{"compound": "Ti₃Se₄", "space_group": "C2/m", "system": "sheared by +3% between the [001] and [010] axes", "method": "PET-OMat-S (machine-learned potential)", "energy relative to the unstrained structure [meV/atom]": 2.144, "σ_shear [GPa]": 1.160}
{"compound": "ordered SrCuSi₀.₅Ge₀.₅", "space_group": "Pmm2", "system": "(001) biaxial strain, ε = -2%", "method": "PET-MAD-S 1.6 (machine-learned potential)", "energy relative to the unstrained structure [meV/atom]": 5.447, "mean in-plane stress (negative in compression) [GPa]": -1.909}